Calculated properties

With ωB97X-D3(BJ), we obtain for gaseous AlMe2(PH3)⁻ (singlet, in loosely held pieces, anion of: dimethyl(phosphine)aluminium) a Hirshfeld charge on Al of -0.09 e.